Pt2VTi in P4/mmm, tetragonal by DFT-r2SCAN => mean Bader effective charge QB of Ti 1.39 e, mean Bader effective charge QB of V 1.15 e, mean Bader effective charge QB of Pt -1.27 e